PBEsol on r²SCAN+rVV10 geometries gives a short-circuited TiN(111)/Hf$_{0.5}$Zr$_{0.5}$O$_2$(001)/TiN(111) capacitor with a polar Pca2_1 film and N-terminated electrodes (8 cation planes across the film, ordered alloy, misfit taken up by straining the rock-salt TiN, abrupt single-domain approximation, P measured from cubic fluorite, 1/2 O inserted per terminal cation at the top interface, downward polarization) (remark: not checked against measurements; an electrode reconstructed; an electrode reconstructed in the reference capacitor; includes any change in the interface's reconstruction) a ΔE vs. stoichiometric interface (ref. O$_2$, 0 K, no correction) of -3.22 eV per O added.